{"formula": "Sn5O6", "sg": "P21/c", "xc": "HSE06", "calculated least direct gap [eV]": 2.51}
{"formula": "Pd₆Pb₂B", "sg": "Fm3̄m", "xc": "r2SCAN", "density [g/cm³]": 12.17, "energy above competing phases [meV/atom]": 21, "cohesive energy [eV/atom]": 4.32, "states at Fermi level [per eV per atom]": 0.56}
{"formula": "KS9", "sg": "P21", "xc": "r2SCAN+rVV10", "magnetic moment [μB per atom]": 0.00}
{"formula": "molybdenum disulphide", "sg": "P6̄2c", "xc": "rev-vdW-DF2", "barrier to sliding [meV/Å²]": 0.17, "barrier to sliding, at the harder gap if there are two [meV/Å²]": 0.17}